Simulation summary

TlPdSb2O8 (space group P-1); DFT-r2SCAN; energy of formation: -1.14 eV per atom
B2Mg2Ni7Sc (space group R-3m); DFT-r2SCAN; shear modulus: 78 GPa; Young's modulus: 200 GPa
Al7Ni6 (space group R-3m); DFT-r2SCAN; energy of formation: -0.65 eV per atom
CoCr2O7 (space group Cmcm); r2SCAN+U; volume: 16.3 Å³ per atom